Computed values

MgAl2O4 (Pnma)
functional: r²SCAN shifted to the HSE06 gap
optical absorption edge at 1 μm⁻¹ (direct transitions only): 6.01 eV
calculated onset–gap separation (E_onset − E_gap): 0.13 eV
optical absorption edge at 10 μm⁻¹ (direct transitions only): 6.99 eV
linear absorption coefficient (direct transitions, 589 nm): 0.00 per μm
theoretical maximum power conversion efficiency of a 0.5 μm thick solar cell from direct absorption: 0.0 %